According to DFT (r2SCAN), the thallium palladium fluoride TlPdF₄ (space group C2/c) has an electron effective mass along b of 1.9 m0, an electron effective mass along a direction 3° from [001] of 1.9 m0 and an effective mass of conduction electrons along a direction inclined 3° to the reciprocal lattice vector a* of 8.1 m0.
At the DFT (r2SCAN) level, the La-Ir-In compound La₂Ir₂In (space group P4/mbm) shows a calculated band gap including spin-orbit coupling of 0.00 eV.
According to DFT (r2SCAN), Fe6IrGe (space group R-3m) has an interband contribution to ε2 at 3 eV of 13 and an interband contribution to ε2 at 5 eV of 7.7.
At the r2SCAN+rVV10 level, Ag2Te2S (space group C2/m) shows a volume of 27 Å³/atom.
At the DFT (r2SCAN) level, KGaOS (space group Pmc21) shows an electric field gradient Vzz at K of -3.53 ×10²¹ V/m², a potassium electric field gradient (EFG) asymmetry parameter of 0.72, a magnitude of CQ(K) of 5.14 MHz, a K NQR frequency ν_NQR (highest line) of 2.79 MHz, an electric field gradient Vzz at Ga of -5.24 ×10²¹ V/m² and a gallium electric field gradient (EFG) asymmetry parameter of 0.12.
At the DFT (r2SCAN) level, Ni2PdPt3 (space group P4/mmm) shows a magnitude of CQ(Pd) of 4.15 MHz and a Pd NQR frequency ν_NQR (highest line) of 1.24 MHz.
According to r2SCAN+rVV10 shifted to the HSE06 gap, moctezumite (PbUTe₂O₈) has a direct-transition absorption onset at α = 1 × 10⁴ cm⁻¹ of 3.63 eV, a calculated E_onset − Eg of 0.18 eV, a direct-transition absorption onset at α = 10 × 10⁴ cm⁻¹ of 3.88 eV, a direct absorption coefficient at 589 nm of 0.00 per μm and a maximum theoretical PV efficiency for a 0.5-micrometer-thick absorber (direct absorption only) of 0.8 %.
According to r2SCAN shifted to the HSE06 gap, sodium metaaluminate (space group Pna2₁) has an a-axis refractive index at 589 nm of 1.57, a n (E ∥ b, λ = 589 nm) of 1.56 and a refractive index nc at 589 nm of 1.57. When NaAlO2 (Pna21) is measured, the refractive index is 1.566 (at 589 nm).
According to hybrid DFT (HSE06), Cs3AsCl6 (space group P21/c) has a calculated band-gap energy of 4.4 eV.
According to r2SCAN shifted to the HSE06 gap, PbFCl-type europium fluorobromide has a no(589 nm) of 1.89 and a refractive index nc at 589 nm of 1.84.
According to r2SCAN+rVV10, the cesium gallium sulfide CsGa₃S₅ (space group P2₁/c) has a shear modulus of 15.0 GPa, a Young's modulus E of 37.2 GPa, a Poisson's ratio of 0.24, a ρ of 3.57 g/cm3, a bulk modulus of elasticity of 23.0 GPa and a universal anisotropy index (5G_V/GR + KV/KR − 6) of 0.29.
At the DFT (r2SCAN) level, the Ti-Pd-Sn compound TiPd₅Sn (space group P4/mmm) shows an interband contribution to ε2 at 0.5 eV of 12, an interband contribution to ε2 at 0.75 eV of 34, an interband contribution to ε2 at 1 eV of 38, an interband contribution to ε2 at 1.25 eV of 36, an interband contribution to ε2 at 1.5 eV of 40 and an interband contribution to ε2 at 2 eV of 46.
At the r2SCAN+rVV10 level, K3Nd3PaS8 (space group R-3m) shows a total moment (4f moments not included) of 1 μB per formula unit and a magnetization μ₀M without 4f moments of 0.027 T.
According to r2SCAN+rVV10, the barium silver rhodium chloride BaAg₂RhCl₈ (space group P1̄) has a silver site moment of 0.16 Bohr magnetons and a rhodium site moment of 0.07 Bohr magnetons.
At the DFT (r2SCAN) level, the scandium tantalum tungsten carbide Sc₃Ta₂WC₆ (space group C2/m) shows a lightness (L*) of 73, a color coordinate a* of 0.00, a b* coordinate in CIELAB colour space of 4 and a chroma (C*ab) of 4.
At the DFT (r2SCAN) level, the Sr-Zn-Ga compound Sr₂Zn₇Ga (space group P4̄m2) shows an ωp of 5.59 eV, a Fermi velocity vF (rms) of 7.30 ×10⁵ m/s, a λ × ρ0 of 12.0 ×10⁻¹⁶ Ω m², a smallest principal plasma frequency of 4.42 eV, a maximum plasma energy ħω_p of 6.09 eV and a resistivity × MFP along the best axis of 9.90 ×10⁻¹⁶ Ω m².
According to DFT (r2SCAN), the Mg-Pt compound Mg₂Pt (space group Pnma) has a width of the energy range where the principal components of Re ε differ in sign of 0.00 eV and an absorptive part ε2 of the interband dielectric function averaged from 800 to 2500 nm of 33.
At the hybrid DFT (HSE06) level, NaPm(SO₄)₂ (space group P2₁/m) (remark: 4f levels left out) shows a calculated direct gap Eg^dir of 7.30 eV.
At the DFT (r2SCAN) level, the scandium palladium selenide Sc₇Pd₂Se₂ (space group Imm2) shows an absorption cross section per unit volume of a small sphere in water from 400 to 700 nm of 22 μm²/μm³ and an absorption cross section per unit volume of a small sphere in water from 700 to 1350 nm of 6.5 μm²/μm³.
According to DFT (r2SCAN), Sc5Mg2Ir2Pd (space group P4/mbm) has an intensity reflection coefficient at 450 nm of 45 %, an intensity reflection coefficient at 550 nm of 51 %, an intensity reflection coefficient at 633 nm of 57 % and an intensity reflection coefficient at 650 nm of 58 %.
According to DFT (r2SCAN), the Sr-Mg-Au-In compound Sr₂MgAu₄In₃ (space group P4̄m2) has an Au–In nearest-neighbor distance of 2.70 Å, a Mg–Au nearest-neighbor distance of 2.77 Å and a Sr–Au nearest-neighbor distance of 3.55 Å.
At the r2SCAN shifted to the HSE06 gap level, BiScO3 (space group R3c) shows a refractive index in the long-wavelength limit of 2.28, a clamped-ion dielectric permittivity ε(∞) of 5.21, a n(589 nm) of 2.36, an optical anisotropy Δn in the long-wavelength limit of 0.047, a Δn at 589 nm of 0.058 and a νd of 22.
At the DFT (r2SCAN) level, the Ta-Ir-Al compound Ta₃Ir₄Al (space group P4/mmm) shows a lightness (L*) of 76, a color coordinate a* of -3, a b* coordinate in CIELAB colour space of -3 and a chroma (C*ab) of 4.
At the DFT (r2SCAN) level, the Sc-Co-Zn compound ScCo₆Zn₆ (space group Immm) shows a resistivity × MFP, worst axis of 21.8 ×10⁻¹⁶ Ω m² and a spin polarization of the current of 76 %.